Sr2Nb2O7 (strontium pyroniobate) in Cmc21, No. 36 | r²SCAN | hydrostatic piezoelectric coefficient dh 6.9 pC/N | algebraically smallest principal piezoelectric strain constant under a polar-axis field -11.4 pC/N | maximum shear-mode piezoelectric charge coefficient 28.0 pC/N | max. thickness-shear k² 7.9 %
Mg3WN4 in Pmn21, No. 31 | r²SCAN | hydrostatic piezoelectric coefficient dh 3.5 pC/N | algebraically smallest principal piezoelectric strain constant under a polar-axis field -5.7 pC/N | maximum shear-mode piezoelectric charge coefficient 15.9 pC/N | max. thickness-shear k² 13.0 %